DFT results

Crystal	Symmetry	Theory	Remark	Energy of O2's fragments side by side in RPBE [eV]
As2Cu5LiSe8(102) slab	P-4	RPBE	on the Cu3AsSe4 side of (102), next to As and Se	-1.30
Co3Pt5(221) slab	Cmmm	RPBE	on (221), next to Co and Pt	-2.61